Mg2ZrPt3 in P-3m1 | r2SCAN meta-GGA | elastic constant (C11): 203 GPa | elastic constant (C12): 123 GPa | elastic constant (C13): 98.9 GPa | elastic constant (C33): 228 GPa | elastic constant (C44): 20.2 GPa | elastic constant (C14): 28.7 GPa
Ba2In6Sn3 in P-62m | r2SCAN meta-GGA (remark: elastically unstable) | elastic constant (C11): 33.5 GPa | elastic constant (C12): 42.4 GPa | elastic constant (C13): 28.6 GPa | elastic constant (C33): 49.2 GPa | elastic constant (C44): -1.3 GPa
Na4MgSi2Se6 in C2 | r2SCAN meta-GGA | elastic constant (C44): 17.2 GPa | elastic constant (C55): 22.3 GPa | elastic constant (C66): 20.3 GPa | elastic constant (C15): -0.7 GPa | elastic constant (C25): 2.8 GPa | elastic constant (C35): -0.2 GPa
La3Te2S in C2/m | r²SCAN+rVV10 | elastic constant (C46): 26.6 GPa
La3MgO in Pm-3m | r²SCAN+rVV10 | elastic constant (C11): 108 GPa | elastic constant (C12): 36.7 GPa | elastic constant (C44): 34.4 GPa
CeRhSb in Pnma | r2SCAN meta-GGA | elastic constant (C44): 40.9 GPa | elastic constant (C55): 41.8 GPa | elastic constant (C66): 42.4 GPa
ScHfRhPd in F-43m | r2SCAN meta-GGA | elastic constant (C11): 194 GPa | elastic constant (C12): 136 GPa | elastic constant (C44): 50.5 GPa
HfNb2Mo3 in P4/mmm | r2SCAN meta-GGA | elastic constant (C11): 315 GPa | elastic constant (C12): 150 GPa | elastic constant (C13): 139 GPa | elastic constant (C33): 301 GPa | elastic constant (C44): 35.0 GPa | elastic constant (C66): 36.5 GPa
ZnGe2F6 in C2/c | r²SCAN+rVV10 (remark: elastically unstable) | elastic constant (C46): 2.2 GPa
MnCr2GeSe6 in R3 | r2SCAN meta-GGA | elastic constant (C11): 126 GPa | elastic constant (C12): 49.5 GPa | elastic constant (C13): 50.8 GPa | elastic constant (C33): 117 GPa | elastic constant (C44): 44.7 GPa | elastic constant (C14): -5.0 GPa
LaCu3Ga2 in Cmmm | r2SCAN meta-GGA | elastic constant (C44): 64.8 GPa | elastic constant (C55): 49.8 GPa | elastic constant (C66): 43.3 GPa
Nb7Se12 in C2/m | r²SCAN+rVV10 | elastic constant (C11): 159 GPa | elastic constant (C12): 40.8 GPa | elastic constant (C13): 20.5 GPa | elastic constant (C22): 160 GPa | elastic constant (C23): 20.6 GPa | elastic constant (C33): 79.4 GPa
CaTa4O8 in Cm | r2SCAN meta-GGA | elastic constant (C46): -14.5 GPa
Ag2VO3F in P21/c | r2SCAN meta-GGA | elastic constant (C11): 92.5 GPa | elastic constant (C12): 69.0 GPa | elastic constant (C13): 66.0 GPa | elastic constant (C22): 119 GPa | elastic constant (C23): 72.1 GPa | elastic constant (C33): 89.5 GPa
Co2Ni2Rh in C2/m | r2SCAN meta-GGA | elastic constant (C46): 3.2 GPa
cobalt hexafluorosilicate in R-3 | r²SCAN+U | elastic constant (C15): -14.7 GPa
LaTmO3 in Pnma | r2SCAN meta-GGA | elastic constant (C44): 73.1 GPa | elastic constant (C55): 74.9 GPa | elastic constant (C66): 81.8 GPa
CaLaFeSnO6 in Pc | r²SCAN+U | elastic constant (C46): 3.8 GPa
CaAg2 in Imma | r2SCAN meta-GGA | elastic constant (C44): 14.4 GPa | elastic constant (C55): 21.8 GPa | elastic constant (C66): 13.8 GPa
Bi2CdS4 in C2/m | r²SCAN+rVV10 | elastic constant (C44): 6.1 GPa | elastic constant (C55): 22.7 GPa | elastic constant (C66): 31.9 GPa | elastic constant (C15): -5.0 GPa | elastic constant (C25): 0.1 GPa | elastic constant (C35): -2.5 GPa
CaTa6C3S6 in C2/m | r2SCAN meta-GGA | elastic constant (C11): 253 GPa | elastic constant (C12): 66.4 GPa | elastic constant (C13): 41.5 GPa | elastic constant (C22): 252 GPa | elastic constant (C23): 41.5 GPa | elastic constant (C33): 128 GPa
C14H26N2O12Zn in P-1 | r²SCAN+rVV10 | elastic constant (C11): 22.4 GPa | elastic constant (C12): 9.2 GPa | elastic constant (C13): 14.1 GPa | elastic constant (C22): 36.3 GPa | elastic constant (C23): 31.2 GPa | elastic constant (C33): 64.6 GPa
BaAg2SiTe2S2 in C2 | r²SCAN+rVV10 | elastic constant (C44): 16.3 GPa | elastic constant (C55): 13.8 GPa | elastic constant (C66): 17.1 GPa | elastic constant (C15): -10.9 GPa | elastic constant (C25): -4.4 GPa | elastic constant (C35): -14.7 GPa
Y6GeS5 in C2/m | r2SCAN meta-GGA | elastic constant (C46): 26.8 GPa